Calculated properties

Formula	Symmetry	System	Theory	Remark	Result
UBa2K3O6	C2/m, monoclinic	-	r2SCAN+U	-	B/G 2.01; v_l 4.25 km/s; transverse sound velocity 2.33 km/s; Debye velocity 2.59 km/s; Debye temperature 288 K; minimum lattice thermal conductivity 0.69 W m-1 K-1
La2Sn	Pnma	-	r²SCAN	-	magnetic moment 0.00 μB per atom
CoFe3	I4/mmm, tetragonal	-	r²SCAN	-	ΔH_f -0.12 eV atom⁻¹
V2U5K6O23	P21/c, monoclinic	-	r²SCAN	-	c-axis electron effective mass 20 m0
Ni2Sr3	Cmmm, orthorhombic	-	r²SCAN	-	imaginary part of the dielectric constant due to interband transitions at 0.5 eV 38; imaginary part of the dielectric constant due to interband transitions at 0.75 eV 34; imaginary part of the dielectric constant due to interband transitions at 1 eV 26; imaginary part of the dielectric constant due to interband transitions at 1.25 eV 16; imaginary part of the dielectric constant due to interband transitions at 1.5 eV 14; imaginary part of the dielectric constant due to interband transitions at 2 eV 13
Ba3Si2P4	C2/c	-	r2SCAN+rVV10	-	density of states effective mass for electrons 0.58 m0; CB effective density of states at room temperature 1.1e+19 cm^-3; E_CB2 − E_CB1 0.91 eV; hole effective mass 1.4 m0; valence-band density-of-states effective mass 2.1 m0; valence-band effective DOS at room temperature 7.7e+19 cm^-3
W2NdRbO8	C2/c, monoclinic	-	r²SCAN	4f levels left out	E_hull 0.0 meV/atom; mass density 7.14 g/cm^3; DFT+SOC formation energy -2.731 eV atom⁻¹
Sc2Ni	C2/m	-	r²SCAN	-	Bader partial charge averaged over Sc sites 1.06 e; Bader partial charge averaged over Ni sites -2.12 e
SnAu3Mg2Y3	Amm2, orthorhombic	-	r²SCAN	-	electric field gradient (EFG) V_zz at magnesium nuclei -0.39 ×10²¹ V/m²; EFG asymmetry parameter η at the Mg site 0.68; unsigned quadrupole coupling constant (QCC) of Mg 1.86 MHz; frequency of the uppermost Mg NQR line 0.517 MHz; electric field gradient (EFG) V_zz at tin nuclei 10.7 ×10²¹ V/m²; EFG asymmetry parameter η at the Sn site 0.35
GaPtPdSc	F-43m, cubic	-	r²SCAN	-	ΔH_f -0.98 eV atom⁻¹
Sn2GaTa5	I4/mcm, tetragonal	119Sn Mössbauer resonance	r²SCAN	-	isomer shift (IS) at the Sn site relative to CaSnO3 or SnO2 1.44 mm/s; Sn quadrupole splitting -1.02 mm/s; electric field gradient (EFG) V_zz at tin nuclei 12.3 ×10²¹ V/m²; EFG asymmetry parameter η at the Sn site 0.10
SrCuZn2Ga	Imm2	-	r²SCAN	-	real dielectric function ε_1(633 nm) -15; imaginary relative permittivity (2nk) at 633 nm 20
K2MnSi4O10	P-1	-	r2SCAN+U	-	μ_Mn 4.13 μ_B
Cr2MnAuN	Pmm2	-	r²SCAN	-	partial DOS of Cr 3d states at E_F per eV and Cr atom 0.30; partial DOS of Mn 3d states at E_F per eV and Mn atom 0.23; partial DOS of Au 5d states at E_F per eV and Au atom 0.048; partial DOS of N 2p states at E_F per eV and N atom 0.043
IrMgSm2O6	P21/c, monoclinic	-	HSE	4f levels left out	theoretical bandgap 1.52 eV
MnFe14Si	Cmmm	-	r²SCAN	-	closest Fe–Fe contact distance 2.45 Å; d_NN(Fe–Si) 2.48 Å; d_NN(Mn–Fe) 2.48 Å
GaFeMn2	Fm-3m, cubic	-	r²SCAN	-	occupation n_3d per Mn atom 5.7; DOS-weighted average of E − E_F over occupied Mn 3d states -2.61 eV; occupation n_3d per Fe atom 6.8; DOS-weighted average of E − E_F over occupied Fe 3d states -2.43 eV; occupation n_4s per Ga atom 1.3; DOS-weighted average of E − E_F over occupied Ga 4s states -7.42 eV
Ir4AgS8	C2/m, monoclinic	-	r²SCAN	-	partial DOS of Ag 4d states at E_F per eV and Ag atom 0.009; partial DOS of Ir 5d states at E_F per eV and Ir atom 0.38; partial DOS of S 3p states at E_F per eV and S atom 0.31
ZnAlCr4S8	F-43m	-	r²SCAN	-	imaginary part of the dielectric constant due to interband transitions at 0.5 eV 5.3; imaginary part of the dielectric constant due to interband transitions at 0.75 eV 5.5; imaginary part of the dielectric constant due to interband transitions at 1 eV 0.74; imaginary part of the dielectric constant due to interband transitions at 1.25 eV 0.20; imaginary part of the dielectric constant due to interband transitions at 1.5 eV 0.11; imaginary part of the dielectric constant due to interband transitions at 2 eV 2.0
Pa2SrCs2S7	I4/mmm, tetragonal	-	r2SCAN+rVV10	-	m_e* 4.50 m0
Sn2InScCl8	P-1, triclinic	-	r2SCAN+rVV10	-	electric field gradient (EFG) V_zz at scandium nuclei 2.25 ×10²¹ V/m²; EFG asymmetry parameter η at the Sc site 0.66; unsigned quadrupole coupling constant (QCC) of Sc 12.0 MHz; frequency of the uppermost Sc NQR line 2.45 MHz; electric field gradient (EFG) V_zz at indium nuclei -4.52 ×10²¹ V/m²; EFG asymmetry parameter η at the In site 0.21
PdLa4S7	C2/m, monoclinic	-	HSE	-	theoretical bandgap 0.57 eV
ThAg2Tl2Te4	C2/m, monoclinic	-	HSE	-	theoretical bandgap 1.39 eV
Cu2MgCa2	C2/c, monoclinic	-	r²SCAN	-	electric field gradient (EFG) V_zz at calcium nuclei 1.32 ×10²¹ V/m²; EFG asymmetry parameter η at the Ca site 0.86; unsigned quadrupole coupling constant (QCC) of Ca 1.30 MHz; frequency of the uppermost Ca NQR line 0.257 MHz; electric field gradient (EFG) V_zz at magnesium nuclei -0.74 ×10²¹ V/m²; EFG asymmetry parameter η at the Mg site 0.85
ScCu2Bi2O4Te2	I4/mmm, tetragonal	-	r2SCAN+rVV10	-	elastic modulus c11 148 GPa; elastic modulus c12 86.1 GPa; elastic modulus c13 39.8 GPa; elastic modulus c33 94.9 GPa; elastic modulus c44 30.6 GPa; elastic modulus c66 73.1 GPa
C25H28N2O12S2	P1, triclinic	-	HSE	-	theoretical bandgap 3.43 eV
Ba2AgIn	P21/m	-	r²SCAN	-	wavelength of the dip in reflectivity 440 nm; dip reflectance 35 %
SnPb3Sr3S8	R-3m, rhombohedral	-	r2SCAN+rVV10	-	occupation n_3p per S atom 5.0; occupied S 3p band center relative to the valence band maximum -2.10 eV
PbCo2As2O8	R-3, rhombohedral	-	r2SCAN+U	-	basal-plane hole effective mass 8.8 m0
Zn2MgSc3	P4/mmm, tetragonal	-	r²SCAN	-	occupation n_3d per Sc atom 2.1; DOS-weighted average of E − E_F over occupied Sc 3d states -1.36 eV; occupation n_3d per Zn atom 9.9; DOS-weighted average of E − E_F over occupied Zn 3d states -7.23 eV
Rh4ScY2Ge3	P-4m2, tetragonal	-	r²SCAN	-	imaginary part of the dielectric constant due to interband transitions at 0.5 eV 53; imaginary part of the dielectric constant due to interband transitions at 0.75 eV 42; imaginary part of the dielectric constant due to interband transitions at 1 eV 32; imaginary part of the dielectric constant due to interband transitions at 1.25 eV 21; imaginary part of the dielectric constant due to interband transitions at 1.5 eV 18; imaginary part of the dielectric constant due to interband transitions at 2 eV 17
alpha-VBiPbO5	-	-	HSE	-	theoretical bandgap 4.00 eV